DFT results

1. Pb4SSe3 (space group Imm2), neutral Pb-on-Se antisite (site 2 of 2), 32-atom cell: DFT-LDA (remark: doubtful) net spin magnetization integrated over the cell 0.050 Bohr magnetons
2. monoclinic F7SrTa (space group No. 11): hybrid DFT (HSE06) computed widest band gap in the vicinity of the Fermi level 7.808 eV, computed gap between the highest occupied and lowest unoccupied levels 7.808 eV
3. (110)-oriented L10 RhV surface, 3.8 Å thick film: r2SCAN+rVV10 density of states within about 0.2 eV of the Fermi energy 1.326 states/eV per atom
4. SrY2Al9 (space group R-3m), neutral Sr vacancy, 48-atom cell: DFT (r2SCAN) mean radial shift ⟨Δr⟩ of the defect's first neighbours (negative if inward) -0.082 Å, largest displacement magnitude among host-lattice atoms 0.350 Å
5. A15 niobium-germanium, Fe-for-Ge substitution (Fe(Ge)), 1 in every 8 substituted: DFT (r2SCAN) ΔE_sub 1.79 eV
6. CoPtNiSi3 (space group R3m): DFT (r2SCAN) computed bandgap 0.00 eV
7. trigonal Sc3Si2Zn4 (space group No. 157), Ge-for-Si substitution (Ge(Si)), 1 in every 6 substituted: optB88-vdW density of states within about 0.4 eV of the Fermi energy 0.394 states/eV per atom
8. tetragonal Al4EuIrSi2 (space group No. 123), Zr-for-Eu substitution (Zr(Eu)), 1 in every 4 substituted: hybrid DFT (HSE06) ΔE_sub 1.45 eV